Crystal  Space group  Functional  Result
cubic WCr$_4$Ga  F$\bar{4}$3m  DFT (r2SCAN)  absorptive part of the interband relative permittivity at 0.5 eV 29; absorptive part of the interband relative permittivity at 0.75 eV 15; absorptive part of the interband relative permittivity at 1 eV 27; absorptive part of the interband relative permittivity at 1.25 eV 46; absorptive part of the interband relative permittivity at 1.5 eV 63; absorptive part of the interband relative permittivity at 2 eV 31
orthorhombic SrPtIn$_2$  Cmcm  DFT (r2SCAN)  absorptive part of the interband relative permittivity at 3 eV 12; absorptive part of the interband relative permittivity at 5 eV 4.2
monoclinic AgZn$_4$Ga$_3$  C2/m  DFT (r2SCAN)  absorptive part of the interband relative permittivity at 0.5 eV 98; absorptive part of the interband relative permittivity at 0.75 eV 67; absorptive part of the interband relative permittivity at 1 eV 64; absorptive part of the interband relative permittivity at 1.25 eV 51; absorptive part of the interband relative permittivity at 1.5 eV 39; absorptive part of the interband relative permittivity at 2 eV 25
ScRu2Ga2  P4/mbm  DFT (r2SCAN)  absorptive part of the interband relative permittivity at 0.5 eV 29; absorptive part of the interband relative permittivity at 0.75 eV 33; absorptive part of the interband relative permittivity at 1 eV 45; absorptive part of the interband relative permittivity at 1.25 eV 32; absorptive part of the interband relative permittivity at 1.5 eV 29; absorptive part of the interband relative permittivity at 2 eV 24